DFT results

H atom adsorbed on Ru(0001) at a F precoverage of 11.8 nm⁻², 1.02 nm² surface supercell; rev-vdW-DF2; adsorption-induced work function change: 0.35 eV